formula	symmetry	case	method	workfunction [eV]
Sc-Ga compound Sc₃Ga	No. 221	(1 1 1) facet, 10.0 Å film	HSE12s	3.72